Simulation summary

Calculations on Sb (Pm-3m) with TPSS (remark: doubtful) yield an average DOS within approximately ±0.4 eV of the Fermi level of 0.503 states/eV per atom.